compound & space group & theory & remark & result \\
\hline
MgGa2PbN4 & I-42m & mTASK & - & direction-averaged hole mass mh (harmonic mean) 0.354 m₀ \\
Cs2SCl6 & Fm-3m & vdW-DF-C09 & - & direction-averaged hole mass mh (harmonic mean) 1.738 m₀ \\
LiCd2GaS4 & I-42m & r²SCAN+D4 & - & direction-averaged hole mass mh (harmonic mean) 0.520 m₀ \\
Mg4ZnSe5 & R3m & mBEEF & - & direction-averaged hole mass mh (harmonic mean) 0.569 m₀ \\
CsMg2Zn2As3 & Pmmm & PBEsol+D3(BJ) & - & direction-averaged hole mass mh (harmonic mean) 0.239 m₀ \\
BaSO4 & Cmcm & DFT-r2SCAN & doubtful & direction-averaged hole mass mh (harmonic mean) 6.585 m₀ \\
Sr2SCl2 & P-3m1 & rev-vdW-DF2 & doubtful & direction-averaged hole mass mh (harmonic mean) 1.197 m₀ \\
K3LiO2 & Pn-3m & DFT-r2SCAN & - & direction-averaged hole mass mh (harmonic mean) 4.084 m₀ \\
CsTlTe & P3m1 & AK13 & - & direction-averaged hole mass mh (harmonic mean) 1.776 m₀ \\
CsRb2TcO4 & I-4 & DFT (LDA) & doubtful: it relaxed to a cell whose proportions differ from the given one's by over 8% & direction-averaged hole mass mh (harmonic mean) 3.417 m₀ \\
HfPt2Se6 & R-3 & r²SCAN+D3(BJ)-ATM & - & direction-averaged hole mass mh (harmonic mean) 0.554 m₀ \\
MgAg2SiS4 & I-4 & DFT-PBEsol & - & direction-averaged hole mass mh (harmonic mean) 1.096 m₀; Voigt–Reuss–Hill shear modulus 17.77 GPa; Hill-averaged Young's modulus 49.00 GPa; single-crystal elastic constant C11 83.28 GPa; single-crystal elastic constant C12 59.39 GPa \\
Pb2AlNbO6 & P4/mmm & r²SCAN+rVV10 & - & direction-averaged hole mass mh (harmonic mean) 0.479 m₀ \\
LaBiGa2O6 & Imm2 & DFT-PBEsol & doubtful: two programs disagree under PBEsol & direction-averaged hole mass mh (harmonic mean) 2.543 m₀ \\
Al3P2As & I-4m2 & HLE16 & - & direction-averaged hole mass mh (harmonic mean) 0.376 m₀ \\
Cs3SO4F & P-43m & DFT-r2SCAN & doubtful & direction-averaged hole mass mh (harmonic mean) 2.922 m₀ \\
In2ZrCl6 & P-3m1 & rVV10 & - & direction-averaged hole mass mh (harmonic mean) 0.818 m₀; Voigt–Reuss–Hill shear modulus 5.00 GPa; Hill-averaged Young's modulus 13.93 GPa; single-crystal elastic constant C11 40.85 GPa; single-crystal elastic constant C12 16.95 GPa \\
CsRbS & R-3m & DFT-r2SCAN & doubtful & direction-averaged hole mass mh (harmonic mean) 2.779 m₀ \\
CsKCd2As2 & P4mm & DFT-r2SCAN & - & direction-averaged hole mass mh (harmonic mean) 0.448 m₀ \\
FrKBrCl & P2/m & HSE12 & doubtful & direction-averaged hole mass mh (harmonic mean) 1.619 m₀ \\
chalcopyrite ZnSiN2 & - & DFT (LDA) & - & direction-averaged hole mass mh (harmonic mean) 1.143 m₀ \\
CsNaMg2As2 & P4mm & r²SCAN+D4 & - & direction-averaged hole mass mh (harmonic mean) 0.634 m₀ \\
CrGe2 & P6222 & r²SCAN+rVV10 & - & direction-averaged hole mass mh (harmonic mean) 1.357 m₀ \\
YClBr2 & C2/m & DFT-r2SCAN & - & direction-averaged hole mass mh (harmonic mean) 1.547 m₀ \\